{"compound": "HfAlN", "space_group": "P4/nmm", "method": "PBEsol", "remark": "without LO-TO splitting", "highest phonon wavenumber at q = 0 (without LO–TO splitting) [cm-1]": 529}
{"compound": "Pb2BaTe2Se", "space_group": "Immm, #71", "method": "r²SCAN", "volume [Å³/atom]": 35.7}